{"formula": "KNaSmTaO5", "sg": "P4/nmm, No. 129", "case": "at 300 K", "xc": "r2SCAN", "κL along a in a single 100 nm grain [W/(m K)]": 2.4, "lattice thermal conductivity κL of an individual 100 nm crystallite along the b axis [W/(m K)]": 2.4, "κL along c in a single 100 nm grain [W/(m K)]": 1.4}